AlCu in P6/mmm, no. 191, uniaxial [1-100] strain of +2.4%, laterally clamped by SevenNet-0 (machine-learned potential) → energy relative to the unstrained cell 4.210 meV/atom, uniaxial stress, positive in tension 3.526 GPa
Al<sub>4</sub>Se<sub>3</sub>S<sub>3</sub> in Cm, no. 8, +0.5% [001] uniaxial strain by r2SCAN+D3(BJ) → energy relative to the unstrained cell 0.183 meV/atom, uniaxial stress, positive in tension 0.546 GPa
K<sub>4</sub>ZnSb<sub>2</sub> in R-3m, no. 166, under biaxial strain of -2% in the (10-10) plane by vdW-DF-cx → energy relative to the unstrained cell 3.622 meV/atom, mean in-plane stress, positive in tension -0.686 GPa
zinc blende gallium nitride, +1.5% [111] uniaxial strain by DFT-PBEsol → energy relative to the unstrained cell 2.557 meV/atom, uniaxial stress, positive in tension 5.341 GPa
aluminum phosphide in P4<sub>2</sub>/mnm, no. 136, under biaxial strain of +1.5% in the (100) plane by SevenNet-0 (machine-learned potential) → energy relative to the unstrained cell 2.976 meV/atom, mean in-plane stress, positive in tension 1.650 GPa
Ni2SiO4 in Fd-3m, +3% biaxial strain in the (111) plane, other dimensions held by PET-OMat-S (machine-learned potential) → energy relative to the unstrained cell 23.28 meV/atom, mean in-plane stress, positive in tension 12.07 GPa
GaAl<sub>3</sub>BAs<sub>5</sub> in R3m, no. 160, under biaxial strain of +1.5% in the (0001) plane by DFT-r2SCAN → energy relative to the unstrained cell 5.034 meV/atom, mean in-plane stress, positive in tension 2.485 GPa
scheelite-type ScVO4 in I41/a, -1.5% biaxial strain in the (001) plane by PET-OMat-S (machine-learned potential) → energy relative to the unstrained cell 4.847 meV/atom, mean in-plane stress, positive in tension -4.852 GPa
In<sub>3</sub>GaP<sub>2</sub>Sb<sub>2</sub> in C2, no. 5, +3% biaxial (100) strain at constant perpendicular cell length by MACE-MPA-0 (machine-learned potential) → energy relative to the unstrained cell 17.10 meV/atom, mean in-plane stress, positive in tension 2.935 GPa
In<sub>5</sub>P<sub>4</sub>Sb in Cm, no. 8, +2% [100] uniaxial strain by Hartree-Fock → energy relative to the unstrained cell 4.161 meV/atom, uniaxial stress, positive in tension 2.361 GPa
Mg<sub>2</sub>CdZn<sub>3</sub>Te<sub>6</sub> in P3m1, no. 156, +2.4% biaxial (0001) strain at constant perpendicular cell length by DFT-r2SCAN → energy relative to the unstrained cell 10.69 meV/atom, mean in-plane stress, positive in tension 2.157 GPa
ordered CdS0.25Se0.25Te0.5 in P-42m, no. 111, applied [001]–[100] shear of +6.75% by DFT-PBEsol → energy relative to the unstrained cell 8.561 meV/atom, shear stress 1.358 GPa
TiO2-II in Pbcn, -1.2% uniaxial strain along [010] by DFT-r2SCAN → energy relative to the unstrained cell 1.052 meV/atom, uniaxial stress, positive in tension -2.758 GPa
calcium metaniobate in C2/m, no. 12, under biaxial strain of +1% in the (001) plane by MACE-MPA-0 (machine-learned potential) → energy relative to the unstrained cell 1.760 meV/atom, mean in-plane stress, positive in tension 1.954 GPa
MgV2O6 in C2/m, -1.2% uniaxial strain along [100] by DFT-PBEsol (remark: doubtful: a label or description may not fit the structure that was computed) → energy relative to the unstrained cell 0.175 meV/atom, uniaxial stress, positive in tension -0.293 GPa
A-lanthana, uniaxial [11-20] strain of +3%, laterally clamped by PET-OMAD-S (machine-learned potential) (remark: doubtful: it relaxed to a cell whose proportions differ from the given one's by over 8%) → energy relative to the unstrained cell 11.78 meV/atom, uniaxial stress, positive in tension 6.287 GPa
wurtzite beryllium sulfide, under biaxial strain of +0.75% in the (11-20) plane by DFT (LDA) → energy relative to the unstrained cell 0.994 meV/atom, mean in-plane stress, positive in tension 1.706 GPa
hafnium diselenide in R-3m, no. 166, under biaxial strain of +3% in the (0001) plane by SCAN+rVV10 → energy relative to the unstrained cell 19.35 meV/atom, mean in-plane stress, positive in tension 3.942 GPa
Si<sub>4</sub>C<sub>3</sub>Ge in Pmm2, no. 25, under biaxial strain of +1% in the (001) plane by DFT-r2SCAN (remark: doubtful) → energy relative to the unstrained cell 2.440 meV/atom
GeSi<sub>3</sub> in P-4m2, no. 115, +2.4% [100] uniaxial strain by Tersoff (force field) → energy relative to the unstrained cell 5.244 meV/atom, uniaxial stress, positive in tension 3.420 GPa
Ag<sub>8</sub>SF<sub>6</sub> in R-3, no. 148, +1.5% biaxial (10-10) strain at constant perpendicular cell length by PET-MAD-S 1.6 (machine-learned potential) → energy relative to the unstrained cell 2.999 meV/atom, mean in-plane stress, positive in tension 1.927 GPa
LiAg3I4 in I-42m, +3% biaxial strain in the (001) plane, other dimensions held by DFT-r2SCAN → energy relative to the unstrained cell 8.939 meV/atom, mean in-plane stress, positive in tension 1.280 GPa
SrCaI<sub>4</sub> in P2/m, no. 10, under biaxial strain of -1% in the (100) plane by rev-vdW-DF2 → energy relative to the unstrained cell 0.827 meV/atom, mean in-plane stress, positive in tension -0.312 GPa
Hg<sub>4</sub>ZnSe<sub>2</sub>Te<sub>3</sub> in R3m, no. 160, under biaxial strain of -1% in the (11-20) plane by Stillinger-Weber (force field) → energy relative to the unstrained cell 1.381 meV/atom, mean in-plane stress, positive in tension -0.744 GPa
HgP2 in Pna21, +1.5% uniaxial strain along [001] by optB88-vdW → energy relative to the unstrained cell 0.939 meV/atom, uniaxial stress, positive in tension 0.865 GPa
GaAlN<sub>2</sub> in R3m, no. 160, under biaxial strain of +1.2% in the (0001) plane by DFT-PBEsol → energy relative to the unstrained cell 4.116 meV/atom, mean in-plane stress, positive in tension 5.342 GPa
NaBaSF in P4/nmm, no. 129, +3.6% [001] uniaxial strain by DFT-PBEsol → energy relative to the unstrained cell 3.934 meV/atom, uniaxial stress, positive in tension 1.658 GPa
Cd<sub>4</sub>SSe<sub>3</sub> in Pm, no. 6, under biaxial strain of -0.8% in the (001) plane by PET-OMat-S (machine-learned potential) → energy relative to the unstrained cell 0.752 meV/atom, mean in-plane stress, positive in tension -0.535 GPa
rock salt lead telluride, +0.75% [110] uniaxial strain by WC → energy relative to the unstrained cell 0.274 meV/atom, uniaxial stress, positive in tension 0.354 GPa
10H-zinc sulphide, under biaxial strain of -0.75% in the (11-20) plane by DFT (LDA) → energy relative to the unstrained cell 0.948 meV/atom, mean in-plane stress, positive in tension -1.125 GPa
MgZn<sub>2</sub>O<sub>3</sub> in I4/mmm, no. 139, +1.6% biaxial (001) strain at constant perpendicular cell length by PET-MAD-S 1.6 (machine-learned potential) → energy relative to the unstrained cell 5.734 meV/atom, mean in-plane stress, positive in tension 5.705 GPa
In<sub>3</sub>AlNP<sub>3</sub> in Cm, no. 8, under +1.8% shear between [001] and [010] by DFT-r2SCAN → energy relative to the unstrained cell 0.880 meV/atom, shear stress 0.746 GPa